First-principles data

[r2SCAN] Ba₃Lu₄O₉ (R32, No. 155): mean on site force constant (Ba) = 92 N/m, mean on site force constant (Lu) = 276 N/m, mean on site force constant (O) = 144 N/m
[r2SCAN+U] Ni₂FeSbO₆ (R3, No. 146): mean on site force constant (Ni) = 211 N/m, mean on site force constant (Fe) = 224 N/m, mean on site force constant (Sb) = 552 N/m, mean on site force constant (O) = 221 N/m
[r2SCAN+rVV10] AlSiSe₃ (P3̄1m, No. 162): mean on site force constant (Al) = 102 N/m, mean on site force constant (Si) = 278 N/m, mean on site force constant (Se) = 134 N/m
[r2SCAN] Sn4P3 (R-3m): mean on site force constant (Sn) = 75 N/m, mean on site force constant (P) = 87 N/m
[r2SCAN] SrGe4O9 (P321): mean on site force constant (Sr) = 64 N/m, mean on site force constant (Ge) = 543 N/m, mean on site force constant (O) = 288 N/m
[r2SCAN+U] UVO₅ (Pbcm, No. 57): mean on site force constant (U) = 411 N/m, mean on site force constant (V) = 562 N/m, mean on site force constant (O) = 201 N/m
[r2SCAN+U] CuNi₃O₄ (Cmmm, No. 65): mean on site force constant (Cu) = 193 N/m, mean on site force constant (Ni) = 201 N/m, mean on site force constant (O) = 166 N/m
[r2SCAN] AgBiOSe (P4/nmm, No. 129): mean on site force constant (Ag) = 58 N/m, mean on site force constant (Bi) = 116 N/m, mean on site force constant (O) = 112 N/m, mean on site force constant (Se) = 70 N/m